DFT results

- Pt7Cr (Fm-3m): WC (remark: doubtful) spin polarisation of the electronic states near the Fermi level 30.92 %
- Ca2FeN2 (C2/m): LDA (remark: not the ground state) spin polarisation of the electronic states near the Fermi level 0.24 %, maximum atom-resolved spin moment 1.386 μ_B